Crystal  Space group  System  Functional  Result
CuBSeS  Cc  -  r²SCANh  volume 15 A^3/atom
PbTa3S6 (lead tantalum sulfide)  No. 193  -  G0W0 from r²SCAN  G0W0 band narrowing at the Fermi level (r2SCAN starting point) -4 %; occupied bandwidth from G₀W₀ on top of r²SCAN 7.06 eV; Z(E_F) from r2SCAN-based G0W0 0.66
In3GaSb4  P-43m  (331) surface  r²SCAN+rVV10  γ_surf 0.7 J m⁻²
Ba2YNi3O7 (barium yttrium nickel oxide)  No. 47  -  r2SCAN meta-GGA  E_form -2.2 eV per atom